First-principles data

hybrid DFT (HSE06) gives AlNa5KAs3 (P-1, #2) (temperature: 300) a lattice thermal conductivity in its best direction at 300 K by the Boltzmann equation in HSE06 of 0.58 W/(m K), a mean lattice thermal conductivity with one isotope of each element at 300 K by the Boltzmann equation in HSE06 of 0.53 W/(m K), a share of the heat-carrying phonons' scattering that is by four-phonon collisions at 300 K by the Boltzmann equation in HSE06 of 23.4 %, a free path beyond which half of the heat is carried at 300 K by the Boltzmann equation in HSE06 of 2.8 nm, a lattice thermal conductivity along a at 300 K by the Boltzmann equation in HSE06 of 0.54 W/(m K) and a lattice thermal conductivity along b at 300 K by the Boltzmann equation in HSE06 of 0.57 W/(m K).
r2SCAN+U predicts that PdNiO3 (C2/m, #12) has a net moment of 0.0 μB/atom.
hybrid DFT (HSE06) predicts that Sn2ZnSrO6 (R3, #146) has a calculated band gap of 3.5 eV.
DFT (r2SCAN) gives Ta3B3N (Cmcm, #63) an energy of formation of -0.9 eV/atom.